- the aqueous equilibrium [PtCl4(H2O)2] + Cl⁻ ⇌ [PtCl5(H2O)]⁻ + H2O: ωB97M-V/SMD//B3LYP-D4 with no outer waters (remark: this method missed its lab check; the method's mean absolute error on like measurements is 8.1 log units) base-10 logarithm of the binding constant K at 25 °C 12.7, standard reaction Gibbs energy at 25 °C -72.8 kJ/mol
- gas-phase dissociation GeMe2(NH2) → GeMe2 + NH2: B2GP-PLYP-D3(BJ)//ωB97X-D3(BJ) (remark: not checked against measurements; a structure keeps a stray imaginary mode) BDE at 0 K 2.55 eV
- Pca21-phase HfO₂ doped with 6.25% La and 6.25% Y (cation-site basis) and containing 3.12% compensating O vacancies (O-site basis), stress-free, one quasi-random Hf28La2Y2O62 cell: PBEsol mean static relative permittivity at constant strain 24.9, static relative permittivity ε_r along the long axis a at constant strain 21.0, κ along b (static, fixed strain) 25.1, polar-axis (c) static dielectric constant, strain-clamped 28.5
- an α-In2Se3-type monolayer of Ga2Se3, at -1% biaxial strain, uniform polarization reversal at fixed lattice, starting with the fourfold metal below and sixfold above, s is the path length over all atoms: r2SCAN+rVV10 (remark: not checked against measurements) energy relative to the start at s = 0.32 Å 6.1 meV per 5-atom cell, energy relative to the start at s = 0.66 Å 21.7 meV per 5-atom cell, energy relative to the start at s = 0.99 Å 40.7 meV per 5-atom cell, energy relative to the start at s = 1.25 Å 50.8 meV per 5-atom cell, energy relative to the start at s = 1.63 Å 55.5 meV per 5-atom cell, energy relative to the start at s = 1.95 Å 54.6 meV per 5-atom cell
- t-Hf₀.₅Zr₀.₅O₂:Ca (P42/nmc) with 3.12% Ca on the cation sublattice and 1.56% charge-compensating V_O on the O sublattice, clamped to the polar phase's (001) plane at 0% biaxial strain, in its own lowest orientation, one quasi-random Zr16Hf15CaO63 cell: PBEsol (remark: the same calculation in r2SCAN+rVV10 missed its lab check) energy relative to the polar o-phase (Pca2_1) film 41.0 meV per formula unit
- wurtzite ZnO co-doped with Li (8.33% of cation sites) and B (8.33% of cation sites), stress-free, one quasi-random Zn40Li4B4O48 cell, single domain: r2SCAN (remark: the same calculation in r2SCAN+rVV10 missed its lab check) piezoelectric strain coefficient d33 12.1 pm/V, piezoelectric strain coefficient d31 -5.5 pm/V, piezoelectric strain coefficient d15 -11.2 pm/V, effective d33,f of a film clamped by its substrate, along c 7.13 pm/V
- diamond cubic silicon (space group #227), C interstitial complexed with a substitutional Sb atom (Cᵢ–Sb(Si)), charge 0, spin 1/2, about Cs symmetry, nucleus: Si with 1 C at 1.77 Å and 2 Si at 2.29 Å, with the most spin: PBEsol on HSE06 geometries (remark: the isotropic part lacks core polarization) Si-29 contact hyperfine constant -80.3 MHz, ²⁹Si anisotropic hyperfine parameter b (with A∥ = a + 2b) -29.6 MHz
- an O vacancy holding two H in amorphous InGaZnO4, mean over sites: HSE06 + transition-state theory with r2SCAN prefactors (remark: a learned potential made the glass; not checked against measurements) decimal logarithm of the per-second rate of the lowest-barrier step from two metal-bonded H to one metal-bonded H plus a hydroxyl group at 100 °C, charge 0 -3.3, decimal logarithm of the per-second rate of the lowest-barrier step from two metal-bonded H to one metal-bonded H plus a hydroxyl group at 250 °C, charge 0 1.5, decimal logarithm of the per-second rate of the lowest-barrier step from two metal-bonded H to one metal-bonded H plus a hydroxyl group at 400 °C, charge 0 4.2
- amorphous InZnO_x (In/Zn = 1/1), O atom (bonded to 3 In at 2.05 to 2.12 Å), defect-free, quenched sample 4: HSE06 on r2SCAN geometries (remark: such values missed their lab check; a learned potential made the glass) NQCC C_Q for ¹⁷O 5.74 MHz
- fluorinated (1̄11) facet of m-ZrO₂ carrying 18.0 F per square nanometre, ligand transfer F* + Hhfac → hfac* + HF, which hands hfac to a top Zr atom (originally bonded to 5 F and 3 O), 1.33 nm² cell: rev-vdW-DF2//r2SCAN+rVV10 (remark: not checked against measurements; the starting site has a lower form; the surface is metastable, as it has a lower form) ΔE_ads before reaction (negative if bound) -0.52 eV, reaction energy from the separated reactants to the separated products 0.11 eV, reaction energy before product desorption, relative to the separated reactants 0.63 eV
- transfer of one H atom from adsorbed cyclo[CH₂CH₂CH₂CH₂CH] to the surface, giving cyclo[CH₂CH₂CH₂CHCH]*, on the silicon-terminated (101̄2) facet of TaSi₂: harmonic transition-state theory on r2SCAN+rVV10//rev-vdW-DF2 (remark: the same calculation in rev-vdW-DF2 missed its lab check on barriers) log10(k_f/s⁻¹) at 200 °C 2.6, log10(k_f/s⁻¹) at 300 °C 4.4, log10(k_f/s⁻¹) at 400 °C 5.6, log10 of the reverse rate constant in s⁻¹ at 300 °C, per site at unit coverages 5.2
- free-standing (101) slab of tetragonal (P42/nmc) HfO₂ with 6 cation layers, indexed on a 3.6 × 3.6 × 5.2 Å cell, bare, doped with 2 Nd for Hf and 1 O vacancy per 45 Å² cell, dopants in the middle layers: r2SCAN on r2SCAN+rVV10 geometries (remark: not checked against measurements; includes the doped film's leaving its phase) solution energy (taking up hexagonal Nd2O3 and giving off monoclinic HfO2) -0.725 eV per Nd, magnitude of the doping-induced change in the vacuum-level step 0.46 eV